Calculated properties

Crystal & Space group & Case & Method & Result \\
\hline
tetragonal NiZr₂ & No. 140 & - & DFT-LDA & density of states within about 0.2 eV of the Fermi energy 0.977 states/eV per atom \\
trigonal CuInPd₂ & No. 156 & - & r2SCAN meta-GGA & density of states within about 0.2 eV of the Fermi energy 0.417 states/eV per atom; average Fermi velocity 6.183 10⁵ m/s; free-carrier plasma energy averaged over all directions 5.633 eV; Drude plasma frequency for light polarized in the basal plane 5.861 eV; ħω_p,c 5.147 eV; ρ × λ (directional average) 11.24 10⁻¹⁶ Ω m² \\
hexagonal yttrium dicarbide (YC₂) & No. 191 & on the lattice of YB2 & r2SCAN+SOC & density of states within about 0.2 eV of the Fermi energy 0.416 states/eV per atom; free-carrier plasma energy averaged over all directions 7.515 eV; Drude plasma frequency for light polarized in the basal plane 8.376 eV; ħω_p,c 5.395 eV; ρ × λ (directional average) 7.109 10⁻¹⁶ Ω m²; in-plane ρλ product 5.834 10⁻¹⁶ Ω m² \\
tetragonal Ga₄Sr & No. 139 & - & WC & density of states within about 0.2 eV of the Fermi energy 0.218 states/eV per atom \\
LaPb3 & Pm-3m & - & DFT-LDA & density of states within about 0.2 eV of the Fermi energy 0.679 states/eV per atom \\
rock-salt indium monotelluride & - & at 8 GPa & PW91 & density of states within about 0.2 eV of the Fermi energy 0.408 states/eV per atom; average Fermi velocity 11.16 10⁵ m/s \\
WVC2 & P-3m1 & - & PBEsol+SOC & density of states within about 0.2 eV of the Fermi energy 0.647 states/eV per atom; average Fermi velocity 3.317 10⁵ m/s \\
aluminum (Al) & - & - & r2SCAN+rVV10 & density of states within about 0.2 eV of the Fermi energy 0.339 states/eV per atom; average Fermi velocity 15.58 10⁵ m/s \\
B1 yttrium monoselenide & - & - & r2SCAN meta-GGA & density of states within about 0.2 eV of the Fermi energy 0.495 states/eV per atom; average Fermi velocity 8.569 10⁵ m/s; free-carrier plasma energy averaged over all directions 6.448 eV; ρ × λ (directional average) 10.76 10⁻¹⁶ Ω m² \\
L10 AuCu & - & at 12 GPa & r2SCAN meta-GGA & density of states within about 0.2 eV of the Fermi energy 0.283 states/eV per atom; average Fermi velocity 11.68 10⁵ m/s \\
hexagonal AuScSn & No. 194 & on the lattice of LiAuSn & r2SCAN meta-GGA & density of states within about 0.2 eV of the Fermi energy 0.766 states/eV per atom \\
cubic Ir₃Zr & No. 221 & on the lattice of TiIr3 & WC & density of states within about 0.2 eV of the Fermi energy 0.599 states/eV per atom; average Fermi velocity 5.852 10⁵ m/s \\